DFT results

Q: What does r²SCAN give for La3Ga3Al2SnO14 (P321)?
A: The bulk modulus is 139 GPa.

Task: estimate the r²SCAN+D4 result for anhydrous ammonia (P2_12_12_1).
Answer: net moment 0.00 μB per atom